formula & space group & case & functional & remark & maximum zone-center phonon frequency (no LO-TO splitting) [cm-1] \\
\hline
GaAlP$_{2}$ & #166 & +3% biaxial strain in (0001), no Poisson relaxation & GFN1-xTB (tight binding) & without LO-TO splitting & 371 \\